DFT results

crystal	functional	remark	result
P63/mmc Re(10-11) on P63mc AlN(10-10), fit 2	r2SCAN+rVV10	this method failed a lab check: work of separation	work of separation 3.27 J/m2
Cs(110) with a ZrB12(110) overlayer	r2SCAN+rVV10	-	work of separation 1.20 J/m2; minimum distance across the interface d_min 3.14 Å; work function difference (ZrB12 minus Cs) 3.02 eV
Im-3m Ta(110) on F-43m GaP(110)	r2SCAN+rVV10	-	minimum distance across the interface d_min 2.44 Å; interface dipole 0.327 eV
Pt(111) on a SrBi2O4(100) substrate	r2SCAN+rVV10 with HSE06 band edges	this method failed a lab check: a barrier's change between two metals on one substrate	electron barrier height 1.67 eV; hole barrier height 1.86 eV